DFT results

Formula & Symmetry & System & Theory & Remark & Highest zone-center phonon [cm-1] \\
\hline
NaBaHgAs & No. 216 & - & PET-OMAD-S (machine-learned potential) & without LO-TO splitting & 133 \\
Sc$_{2}$InAlN$_{4}$ & No. 12 & -0.8% [100] uniaxial strain & PET-MAD-S 1.6 (machine-learned potential) & without LO-TO splitting & 691 \\
CsPbI$_{3}$ & No. 140 & - & LDA & without LO-TO splitting & 121 \\
SnGeO$_{4}$ & No. 119 & - & r²SCAN & without LO-TO splitting & 818 \\
CrB$_{4}$ & No. 71 & -0.8% [100] uniaxial strain & r²SCAN & without LO-TO splitting & 965 \\
Na$_{2}$ScO$_{6}$Cl & No. 148 & - & r²SCAN & doubtful: two programs disagree under PBEsol; without LO-TO splitting & 783 \\
TlNbOBr$_{4}$ & No. 5 & - & r2SCAN+rVV10 & without LO-TO splitting & 695 \\
InAl4P5 & Imm2 & - & r²SCAN & without LO-TO splitting & 451 \\
Cr$_{2}$InB & No. 194 & in the Cr$_{2}$AlB lattice & PBEsol & without LO-TO splitting & 794 \\
Cs$_{2}$TeO$_{4}$ & No. 121 & in the Rb$_{2}$TeO$_{4}$ lattice & r2SCAN+D3(BJ)-ATM & without LO-TO splitting & 819 \\
Lu$_{2}$Ti$_{2}$O$_{7}$ & No. 12 & +1.5% [001] uniaxial strain & PET-OMat-S (machine-learned potential) & without LO-TO splitting & 828 \\
KMg$_{4}$As$_{3}$ & No. 166 & in the KMg$_{4}$Sb$_{3}$ lattice & r²SCAN & without LO-TO splitting & 327 \\
Ca$_{4}$SSe$_{3}$ & No. 123 & - & PBEsol & without LO-TO splitting & 261 \\
Al$_{5}$P$_{4}$Sb & No. 44 & - & GFN1-xTB (tight binding) & without LO-TO splitting & 431 \\
Mo2SSe2Te & P3m1 & on the lattice of Sn2SSe2Te & rVV10 & without LO-TO splitting & 209 \\
Hf$_{3}$S$_{2}$SeTe$_{3}$ & No. 146 & (0001)-plane biaxial strain: -1% & r2SCAN+D3(BJ) & without LO-TO splitting & 285 \\